Computed values

1. monoclinic zirconium(IV) oxide in No. 14, F on the O site complexed with Ga on the Zr site, charge +1, spin 1/2, on the O site with 3 Zr at a mean 2.09 Å, about C1 symmetry, nucleus: Zr with 7 O at 2.03 to 2.30 Å, 2.3 Å from the atom with the most spin: HSE06 (remark: a lower, rearranged state exists; the isotropic part is numerically unsure by about 3 MHz; the isotropic part lacks core polarization) ⁹¹Zr hyperfine interaction tensor eigenvalue closest to zero 7.52 MHz, A(⁹¹Zr) principal value (middle in magnitude) 8.15 MHz, largest-magnitude principal value of the ⁹¹Zr hyperfine tensor 9.40 MHz
2. reaction Al(CH3)2Cl* → Al(CH3)Cl* + CH3* on Al-terminated γ-TiAl(110) precovered with 17.5 Al per nm², 1.37 nm² of surface per periodic cell: harmonic transition-state theory on r2SCAN+rVV10//rev-vdW-DF2 (remark: the same calculation in rev-vdW-DF2 missed its lab check on clean surfaces' barriers; the barrier may be too high, as the path starts above the reactants' lowest state; the slab's lower magnetic state isn't used; may be too fast, as any rise to the separated fragments isn't counted) log10 of the reaction probability per gas-surface collision at 300 °C -0.2
3. Si(001)-2x1:Br, neutral Ga atom on Si's site, cell cross-section 2.36 nm² parallel to the surface: r2SCAN+rVV10 mean bond length ⟨d(Ga–host)⟩ for Ga at a site in the 6th atomic layer 2.38 angstrom, average Ga–host bond length, ninth atomic layer 2.38 angstrom, ⟨d(Ga–host)⟩, top layer, site's Br removed 2.38 angstrom
4. cubic zirconium(III) nitride in No. 225, uniaxial strain ⊥ (111), zero transverse strain: PBEsol (remark: past the first instability in r2SCAN) tensile Cauchy stress σ at a strain of 18% 55.9 GPa, tensile Cauchy stress σ at a strain of 21% 61.9 GPa, tensile Cauchy stress σ at a strain of 24% 67.1 GPa, tensile Cauchy stress σ at a strain of 27% 71.6 GPa, tensile Cauchy stress σ at a strain of 30% 75.5 GPa, tensile Cauchy stress σ at a strain of 33% 78.7 GPa
5. cubic molybdenum in No. 229, (100) cleavage with Te replacing Mo atoms at the fracture plane, Γ_Te = 2.52 nm⁻² (1 per 4 primitive 2D cells), cell charge q = 0, cleaved between atomic planes spaced by 1.58 Å: PBEsol on rescaled r2SCAN geometries (remark: not checked against measurements; may be of another magnetic state) energy per unit cross-sectional area to cleave into two relaxed surfaces 5.67 J/m2
6. hydroxylated monoclinic HfO2(-111), with 2.3 terminal OH and 2.3 bridging OH per nm², band of the Hf-O stretch of O bonded to Hf and Mo (mixed with the antisymmetric Hf-O stretch of O bonded to three Hf and Mo; the higher in wavenumber of 2 such; 2 modes per cell) at the reacting site after the step O-H* + O-MoO2Cl* → (O)2MoO2* + HCl (earlier: MoO2Cl2 binds at O-H and loses Cl as HCl), 1.3 nm² cell: rev-vdW-DF2 (remark: other bonds also changed, which the equation doesn't show; the product may have lower forms) mean length of the bonds involved in the stretch 2.102 angstrom
7. substitutional niobium at the Hf site in the 180° polarization domain wall lying on (100) in Pca2_1 HfO2, reversed tetragonal distortion with in-register polar layers, q = +1, site (0, 0, 0) of the nonpolar parent cell, 51 Å² of wall per defect, wall motion via oxygen crossing the cation plane: HSE06 on r2SCAN+rVV10 geometries (remark: not checked against measurements; uncorrected for its images' field, which can attract the wall) migration barrier for the domain-wall step through the defect, easier direction 0.151 eV, activation energy for the domain wall to step through the defect (harder direction) 0.212 eV, ΔE_barrier for the DW to pass the defect, overall, easier direction 0.196 eV, overall barrier to wall passage through the defect, higher-barrier direction 0.212 eV
8. zinc-blende gallium monophosphide, Sb interstitial migration, path: the lowest for long-range travel, charge -1: r2SCAN (remark: a rival form or path lies close; not checked against measurements) migration volume (positive if pressure raises the barrier) -2.5 Å^3, strain derivative of the migration barrier for biaxial strain in the (001) plane (tensile positive), minimum over orientations -44 meV/%, rate of change of the diffusion barrier with equibiaxial tensile strain in the (001) plane, highest value over orientations 134 meV/%, lowest (signed) strain coefficient of the migration energy among orientations, under uniaxial tension along [110] -21 meV/%, max. dE_m/dε over orientations (uniaxial stress ∥ [110], tensile ε > 0) 146 meV/%
9. isolated Na atom on H–Si(111) with one H bonded to every outermost Si atom: transition-state theory on PBEsol with r2SCAN+rVV10's prefactor (remark: the same calculation in r2SCAN+rVV10 missed its lab check on barriers) hopping rate per path in the easiest direction at 25 °C 4e+09 s⁻¹, hopping rate per path in the easiest direction at 100 °C 1.5e+10 s⁻¹, hopping rate per path in the easiest direction at 250 °C 6.6e+10 s⁻¹
10. tetragonal zirconium(IV) silicate in No. 141, Ta interstitial migration, path: the lowest for long-range travel along one line, charge +2: PBEsol (remark: not checked against measurements) migration energy 0.27 eV, migration volume (positive if pressure raises the barrier) 1.0 Å^3
11. a Ga dangling bond (backed by three N) with Ge in place of the Ga near the interface of SiO2 on the polar faces of Al0.25Ga0.75N, 0.5 Å into the Al0.25Ga0.75N from interface 1, the metal face, (0001), of Al0.25Ga0.75N against SiO2: HSE06 (remark: one site in one model; the defect moves or rebonds away from this site; includes a wider rearrangement of the stack; this method missed its lab check) +2/+1 CTL relative to the Al0.25Ga0.75N VBM 1.99 eV
12. α-quartz silicon(IV) oxide, Mg on the Si site complexed with an O vacancy defect, spin magnetic moments of 1 and 0 μB in charge states +1 and 0, respectively: r2SCAN generalised configuration coordinate offset ΔQ between the +1 and 0 charge states 1.83 amu^½ Å, max. atomic displacement, +1/0 0.21 angstrom
13. SiH3CH3* dissociation to SiH2CH3* + H* on the (100) face of Ni-terminated δ-Ni2Si, axes chosen so that b < a < c, carrying 5.7 Cl per nm², 1.05 nm² of surface per periodic cell: optB88-vdW//rev-vdW-DF2 (remark: not checked against measurements; the layer rearranges into a higher form than its reference, and a lower one may exist) reaction energy at infinite separation of the adsorbed species -0.12 eV
14. a-InGaZnO (In:Ga:Zn = 1:3:6), Zn atom (bonded to 4 O at 1.91 to 2.01 Å), non-defective cell, melt-quench realization 6: r2SCAN with semicore states (remark: such values missed their lab check; a learned potential made the glass) ⁶⁷Zn quadrupole coupling constant (C_Q) 13.9 MHz
15. bare AlAs (001) slab with a c(4×4)β surface reconstruction, reaction Ga(CH3)3(g) → Ga(CH3)2* + CH3* (dissociative adsorption) at the two atoms of one dimer (bare As and bare As), mid-block dimer, 1.28 nm² periodic cell: r2SCAN+rVV10 (remark: this method missed its lab check on barriers; a lower path may exist) ΔE‡ (from the adsorbed state) 1.37 eV, apparent barrier referenced to separated reactants 0.76 eV, reverse activation energy 1.94 eV, overall activation energy, largest rise from any state to a later one 1.37 eV
16. rutile titanium(IV) oxide, Tc on the Ti site, spin magnetic moments of 1 and 2 μB in charge states +2 and +1, respectively: r2SCAN (remark: depends on the cell's size; such barriers missed their lab check, and real ones can be far lower) Marcus barrier for electron capture in charge state +2 0.11 eV
17. cubic cadmium(II) telluride in No. 216, interstitial Ag atom at the Cd-core interstitial Frank partial, b = 1/3⟨111⟩, line direction ⟨110⟩, stacking fault on (111), lowest-energy core structure found, one defect per 18.5 Å of dislocation line: HSE06 on r2SCAN geometries (remark: the same calculation in r2SCAN missed its lab check in Si; includes the potential of a charged line, which depends on the cell) defect–dislocation interaction energy, attraction counted as positive, Fermi energy 0.93 eV above the valence band edge 0.60 eV, defect–dislocation interaction energy, attraction counted as positive, Fermi energy 1.49 eV above the valence band edge 0.60 eV
18. BiSbTe3 in P2/m, Be on Bi's site, an ordered alloy, with the pure elements as reservoirs: rev-vdW-DF2 with HSE06 band edges (remark: an unsure finite-size correction; not checked against measurements) formation energy with the Fermi level at midgap 0.51 eV, stable charge state q at midgap EF -1 e
19. gaseous NbBrF4: ωB97X-D3(BJ) electric dipole moment 1.09 D
20. bare InP(110), F atom (bonded to In of the surface) of the adsorbed product of the step WF6 → WF5* + F*, coverage 0.68 per nm²: r2SCAN ΔSCF on r2SCAN+rVV10 geometries (remark: its lab check passed, but had no case like this; the product may have lower forms) binding energy Eb of the fluorine 1s level with respect to the vacuum level of the surface without adsorbates (calibrated to one measured line) 687.45 eV
21. scission of surface-bound (CH3)2NNH2 into surface-bound N(CH3)2 and NH2 on Rh(111) predosed with F to 9.9 atoms/nm², 1.01 nm² of surface per periodic cell: harmonic transition-state theory on RPBE//rev-vdW-DF2 (remark: the barrier may be too high, as the path starts above the reactants' lowest state; may be too fast, as any rise to the separated fragments isn't counted) log10(kf/s⁻¹) at 200 °C -5.9, log10(kf/s⁻¹) at 300 °C -2.7, log10(kf/s⁻¹) at 400 °C -0.5
22. otherwise clean GaN(10-10), reaction NH3(g) + C2H5* → NH2* + C2H6(g) (exchange with a surface group; the molecule's H atom bonds to the surface group's C atom, and the rest of the molecule stays on the surface) at a surface Ga atom, a neighbouring N bears H, 1.32 nm² cell: HSE06-D3(BJ)//r2SCAN+rVV10 (remark: not checked against measurements) adsorption energy before reaction, E(adsorbed) − E(separated) -1.67 eV, reaction energy ΔE, separated reactants → separated products -0.32 eV, energy of the adsorbed products relative to the separated reactants, before desorption -0.22 eV
23. hexagonal Ti2AlN in No. 194, MAX phase, [10-10] uniaxial tension, transverse stresses relaxed: r2SCAN interatomic distance of the most elongated Ti-N neighbor pair at 12.5% strain in tension 2.257 angstrom, interatomic distance of the most elongated Ti-N neighbor pair at 15% strain in tension 2.310 angstrom, interatomic distance of the most elongated Ti-N neighbor pair at 17.5% strain in tension 2.368 angstrom, interatomic distance of the most elongated Ti-N neighbor pair at 20% strain in tension 2.428 angstrom, interatomic distance of the most elongated Ti-N neighbor pair at 22.5% strain in tension 2.486 angstrom, interatomic distance of the most elongated Ti-N neighbor pair at 25% strain in tension 2.546 angstrom
24. a single Co adatom at a B step (with a triangular microfacet) of Pd(111): transition-state theory on RPBE with PBEsol's prefactor (remark: the same calculation in r2SCAN+rVV10 missed its lab check on barriers; the adatom is metastable, as it's lower once it enters or rearranges the surface; the slab's magnetism may be an artefact) hopping rate per path along the step edge, at its foot, at 25 °C 9.1e+07 s⁻¹, hopping rate per path along the step edge, at its foot, at 100 °C 6.8e+08 s⁻¹, hopping rate per path along the step edge, at its foot, at 250 °C 6.7e+09 s⁻¹, hopping rate per path along the step edge, at its foot, at 400 °C 2.4e+10 s⁻¹